First-principles data

Calculations on polar orthorhombic Hf₀.₅Zr₀.₅O₂ (space group 29) with cation-site Ga at 6.25% and compensating O vacancies on 1.56% of the O sublattice ((111) film at -1% biaxial strain, one quasi-random Hf15Zr15Ga2O63 cell, single domain, axis 1 the long one and 3 along the polarization as counted from fluorite) with PBEsol (remark: not checked against measurements) yield a piezoelectric stress constant e33 of -1.56 C m⁻², a piezoelectric stress constant e31 of -1.21 C m⁻², a piezoelectric stress constant e32 of -1.81 C m⁻², a piezoelectric stress constant e15 of -0.23 C m⁻² and a piezoelectric stress constant e24 of 0.96 C m⁻². Calculations on an O atom (bonded to 1 In and 2 Ga at 1.84 to 2.10 Å) (the lower in coupling of 2 such) in amorphous In-Ga-O with In:Ga = 1:5 (defect-free, quenched sample 2) with r²SCAN with semicore states (remark: such values missed their lab check; a learned potential made the glass) yield a C_Q(¹⁷O) of 3.01 MHz. Calculations on a surface Mo atom (bonded to 10 Mo, and to Cl of the adsorbate; level with the adsorbate-free surface's top heavy atom; one of 4 alike) beside reacted AlCl3 (split into AlCl (on Mo) and 2 × Cl (on Mo)) on pristine molybdenum (110) substrate (coverage 0.89 per nm²) with r²SCAN on r²SCAN+rVV10 geometries (remark: other products may be lower) yield a net Bader charge of the molybdenum atom in the ground state of 0.14 e, a Bader charge on core-ionised Mo, counting the hole's positive charge of -0.29 e and a range of initial-state Mo 3d5/2 core-level shifts among like atoms (max − min) of 0.08 eV. Calculations on the gas-phase dissociation AlH2Ph⁺ → AlHPh + H⁺ with ωB97M-V//ωB97X-D3(BJ) (remark: not checked against measurements) yield a dissociation energy at 0 K of 8.24 eV. With PBEsol, we obtain for wurtzite AlN:Y with 8.33% cation substitution and Y columns running along the c axis (stress-free, Al44Y4N48 cell, uniform polarization reversal through the layered hexagonal structure) a spontaneous polarization P_s (half the switched charge along c) of 126.6 μC cm⁻². With harmonic transition-state theory on r²SCAN+rVV10//rev-vdW-DF2, we obtain for the bond scission of adsorbed AlHCl₂ that gives AlCl₂* and H* on iridium (111) (remark: the same calculation in rev-vdW-DF2 missed its lab check on barriers; a bond is so stretched that an adsorbate may be little more than its pieces) a log10(k_1/s⁻¹), forward step, T = 200 °C of 11.6, a log10(k_1/s⁻¹), forward step, T = 300 °C of 11.9 and a log10(k_1/s⁻¹), forward step, T = 400 °C of 12.1. With HSE06, we obtain for Ca₂MgPd₂ in Immm, orthorhombic (remark: not checked against measurements) a ballistic-limit conductance per cross-sectional area, current crossing the (111) plane of 0.552 ×10¹⁵ S/m² and an orientation-averaged ballistic conductance per unit area of 0.525 ×10¹⁵ S/m². Calculations on SrCd₂ in Imma, orthorhombic (r2SCAN structure, axes a < b < c) with r²SCAN + spin-orbit coupling + Boltzmann transport with a constant mean free path (remark: the same calculation in r2SCAN missed its lab check) yield an apparent Hall density at T = 295 K based on the magnitude of the average R_H of 17.7 ×10²² cm⁻³ and a μ_Hall/ℓ (T = 295 K, MFP ℓ in nm) of 0.166 cm2/V·s. Calculations on an isolated neutral Cr–Br atom pair (lowest electronic state found) with scalar-relativistic r²SCAN yield an energy of the highest occupied orbital at an internuclear distance of 0.6 Å of -3.02 eV, an energy of the highest occupied orbital at an internuclear distance of 0.7 Å of -4.69 eV, an energy of the highest occupied orbital at an internuclear distance of 0.8 Å of -4.50 eV, an energy of the highest occupied orbital at an internuclear distance of 0.9 Å of -4.92 eV, an energy of the highest occupied orbital at an internuclear distance of 1 Å of -4.35 eV and an energy of the highest occupied orbital at an internuclear distance of 1.1 Å of -4.58 eV. Calculations on S on Si's site in zinc-blende SiGe in F-43m (an ordered alloy, net spin 0 μB at charge +2 and 1 μB at charge +1) with r2SCAN (remark: this method missed its lab check) yield a double donor level (2+/1+) above E_v of 0.14 eV and a double donor level (2+/1+) below E_c of 0.63 eV. With CCSD(T)//ωB97X-D3(BJ), we obtain for the addition RuO₄(g) + H₂(g) → RuO₂(OH)₂(g) (remark: not checked against measurements; its basis overbinds saddles with such heavy atoms, so the barrier is probably too low) an enthalpy of activation at 298 K (singlet pathway, from separated reactants) of 60.1 kJ/mol. Calculations on Ir(CH3NC(CH2)NCH3)(CO)2 adsorbed on Si-terminated IrSi(011) (axes b < a < c) with rev-vdW-DF2 yield a shortest Ir–Si bond length between adsorbate and surface of 2.42 angstrom, a minimum Ir(ads)-Ir(surf) bond distance of 2.84 angstrom, a shortest C–Si bond length between adsorbate and surface of 2.01 angstrom, a shortest N–Si bond length between adsorbate and surface of 1.80 angstrom, a shortest C–Ir bond length between adsorbate and surface of 2.03 angstrom and a carbon–carbon bond length in the adsorbate of 1.48 angstrom.